First-principles data

PBEsol predicts that LiAgAl₂Se₄ (I4̄) has a bulk modulus of 49 GPa.